Computed values

the reaction Ru(PF3)3* → Ru(PF3)2* + PF3* on Al-terminated RuAl(100) | rev-vdW-DF2 (remark: this method puts whole depositions too far uphill; an adsorbate has partly split) | reaction energy (each species adsorbed separately): -0.17 eV